r2SCAN gives GaZr in I41/amd (at the r2SCAN equilibrium geometry) an average carrier speed at the Fermi level of 4.24 ×10⁵ m/s.

HSE06 (partly with r2SCAN force constants) + T-matrix and Boltzmann transport predicts that a Zn dopant on an Al site in sapphire (Al2O3) (direction-averaged, q = -1, n_def = 1e20 cm⁻³, carrier-phonon scattering not included) (remark: the same calculation in r2SCAN missed its lab check on dopants that give free carriers; the defect's scattering is probably a little low) has a suppression of the phonon thermal conductivity at 300 K of 19 % and an increase in inverse thermal conductivity at 300 K of 6.3 m K/kW.

r2SCAN predicts that an O atom (bonded to 1 In and 2 Zn; 3.97 Å from the defect) at an O vacancy holding one H (charge -1; as H on metal; the missing O was bonded to 1 In and 2 Zn; nearest metals Zn at 1.8 Å, Zn at 2.0 Å, In at 2.2 Å, In at 3.2 Å and Zn at 3.3 Å) in amorphous InZnO_x (In/Zn = 1/2) (remark: such values missed their lab check; a learned potential made the glass; it may ionize in a larger cell; metals trap two of the electrons, and in HSE06 such forms are almost never as stable as charge +1) has a C_Q (e²qQ/h) of ¹⁷O of 4.26 MHz and a η (EFG) of 0.68.

transition-state theory on rev-vdW-DF2//r2SCAN+rVV10 predicts that the reaction [C2H2O2]H* + RuO4 → [C2H2O2]ORuO2(OH)* at a full inhibitor layer of acetic acid (bound by AcOH + NH2* → C2H3O2* + NH3; 4.3 per nm²), less one molecule per cell, on a-Si3N4 surface bearing 4.3 NH2 groups and 4.3 NH groups per nm² (1.16 nm² surface unit cell, gas-phase pressure of 10 Pa) (remark: not checked against measurements; its edge-sharing tetrahedra may be unusually reactive; one patch of a glass that a learned potential made; the slab has a lower form; with estimated vibrations) has an Arrhenius activation energy of the surface reaction starting from the adsorbed state at 250 °C of 1.21 eV, a log10 of the forward rate constant from the adsorbed state (s⁻¹) at 250 °C of 0.1, a base-10 logarithm of the reverse rate coefficient in s⁻¹ at 250 °C of -0.3 and a log10 of the fraction of impinging molecules that react at 250 °C of -11.1.

r2SCAN+rVV10 predicts that a C atom (in a molecule with no bond to the surface; bonded to 2 C and Si) of intact adsorbed SiPh(OMe)3 on amorphous SiO2 with 4.1 Si-CH3 groups/nm² (adsorption density 0.69 nm⁻²) (remark: one small patch, and a learned potential made the glass) has a bond distance R(C–C) of 1.40 Å, a bond length d(C-Si) of 1.85 Å and a z coordinate relative to the highest non-hydrogen atom of the slab without adsorbate of 0.2 Å.

BEEF-vdW on rescaled rev-vdW-DF2 geometries gives Al/Rh-terminated RhAl(110) with one Rh atom 2.3 Å below the surface replaced by F (F displaced from the lattice site after relaxation) (remark: the same calculation in rev-vdW-DF2 missed its lab check on pure metals; metastable, as the impurity lies over 1 eV lower away from the site) a substitution energy of F for Rh (F referenced to gas-phase HF minus ½ H2, Rh to solid Rh) of 2.66 eV and an energy change on moving the impurity to this site from an equivalent site 4.3 Å below the surface of -0.57 eV.

rev-vdW-DF2//r2SCAN+rVV10 gives the reaction C4H9O2* + H2O → C4H10O2 + OH* at a full inhibitor layer of butanal (bound by butanal + H* → C4H9O*; 3.0 per nm²) on hydroxylated monoclinic ZrO2(-111), with 4.5 bridging OH per nm² (1.33 nm² cell) (remark: r2SCAN+rVV10 missed its lab check on layers' densities and losses) a reaction energy from the separated reactants to the adsorbed products of -0.08 eV, an E(separated products) − E(separated reactants) of 1.28 eV, a net reaction energy with reactants and products at infinite separation and the surface annealed of 1.08 eV and a desorption energy of the gaseous by-product of 1.36 eV.

r2SCAN gives the F_O defect in a-In-Ga-Zn-O with a cation ratio of In:Ga:Zn = 1:2:1 (O site, originally CN = 3 with r(O–Ga) = 1.82, 1.90 Å and r(O–In) = 2.20 Å, EC − EF = 0, w.r.t. ½F2 and ½O2) (remark: a learned potential made the glass; not checked against measurements; one site in one model) a formation energy at charge +1 of -0.89 eV.

r2SCAN gives Ir on Mo's site at the top of the slip by 1/2[1-11] on (110) in Mo in Im-3m (remark: not checked against measurements) a segregation energy at the site closest to the fault plane (negative = bound) of -0.780 eV and a Δγ per 1% of sites (dilute random solution estimate) of -47.5 mJ/m².

HSE06 on r2SCAN geometries predicts that an O atom (bonded to 4 Ga; 3.31 Å from the defect) at an O vacancy holding one H (charge +1; as H on metal; the missing O was bonded to 3 Ga; nearest metals Ga at 1.8 Å, Ga at 1.9 Å, Ga at 2.4 Å, Ga at 3.3 Å and Ga at 3.6 Å) in amorphous-phase Ga2O3 (remark: such values missed their lab check; a learned potential made the glass; the sign means little, as η is near 1) has a C_Q (e²qQ/h) of ¹⁷O of 2.75 MHz.

r2SCAN on r2SCAN+rVV10 geometries predicts that a vacancy of O at the 180° domain wall on (100) in polar orthorhombic (Pca21) Hf0.5Zr0.5O2 (with the tetragonal pattern reversed and the polar layers in register, cations ordered in planes that alternate along c, charge +2, defect at (0.25, 0.25, 0.25) of the non-polar parent's cell, 4-fold O site, one defect per 51 Å² of wall, wall moving with oxygen crossing the cation plane) (remark: not checked against measurements; the wall slides freely from some places; a well on the path isn't counted; uncorrected for its images' field, which can attract the wall) has a highest overall energy barrier for domain-wall motion past the defect in the easier direction of 0.469 eV and a highest overall energy barrier for domain-wall motion past the defect in the harder direction of 0.531 eV.

HSE06 ΔSCF predicts that a Si atom (bonded to 4 O at 1.58 to 1.74 Å; 2.3 Å from the defect's centre; 3.3 Å into the amorphous SiO2 from the interface) at interstitial H (charge +1; 4.3 Å into the amorphous SiO2 from the interface) in a stack of (110)Si/SiO2 structure (remark: atoms' shifts narrowly missed their lab check; one small model of the interface; the frozen core made Si's shifts 12% too large in test molecules) has a Si 2p binding energy shift with respect to the same atom without the defect of 1.59 eV.

r2SCAN predicts that GaN (wurtzite), Mg content 16.7% and Si content 16.7% of cation sites (fully relaxed Ga32Mg8Si8N48 supercell, one special quasi-random structure) (remark: not checked against measurements) has an open-circuit LA velocity along c, vL^D of 8.41 km s⁻¹.

optB88-vdW//r2SCAN+rVV10 gives the reaction OH* + nPrCOOH → C4H7O2* + H2O (nPrCOOH = butanoic acid) on amorphous HfO2 film surface with an areal OH density of 6.7/nm² (surface cell area 1.19 nm²) (remark: not checked against measurements; one patch of a glass that a learned potential made; other bonds change too) a reaction energy from the separated reactants to the adsorbed products of -1.58 eV, an E(separated products) − E(separated reactants) of -0.55 eV and a desorption energy of the gaseous by-product of 1.04 eV.

harmonic transition-state theory on r2SCAN+rVV10//rev-vdW-DF2 predicts that MoCl5* → MoCl4* + Cl* on Si-terminated tetragonal MoSi2(112) with 16.9 preadsorbed Si atoms/nm² (supercell area of 1.24 nm²) (remark: the same calculation in rev-vdW-DF2 missed its lab check on clean surfaces' barriers; the surface itself rearranges; the layer rearranges into a lower form than its reference; the layer has a lower arrangement that the search missed; counts from the reactant's rearranged layer; the top may be too high, as its layer is in a higher form than the reactant's; may be too fast, as any rise to the separated fragments isn't counted) has a log10 k_fwd (s⁻¹) at 200 °C of 4.1, a log10 k_fwd (s⁻¹) at 300 °C of 5.7 and a log10 k_fwd (s⁻¹) at 400 °C of 6.8.

r2SCAN predicts that a free-standing (010) nanofilm (thickness 0.62 nm) of Si2Ti in Fddd (cell axes a, b, c in order of increasing length, atomic layers: 9, termination: Si on both faces, unrelaxed outermost Si–Ti interlayer spacing: 0.72 Å) (remark: not checked against measurements) has an E − E_bulk per atom at 0 K of 0.524 eV per atom and an energy relative to bulk, normalised to the nominal surface area (T = 0 K) of 1.86 J m-2.